According to PBEsol on HSE06 geometries, a defect pair of a gallium vacancy defect and substitutional silicon on the gallium site in wurtzite GaN (space group P6$_3$mc) (charge 0, spin 1, about C1 symmetry, nucleus: Ga with 4 N at 1.93 to 1.95 Å, 1.93 Å from the atom with the most spin) (remark: the ground state is unsure; the isotropic part lacks core polarization) has an isotropic hf interaction constant a of ⁶⁹Ga of -39.3 MHz and a b(⁶⁹Ga) (axial hf term, A∥ = a + 2b) of 1.73 MHz.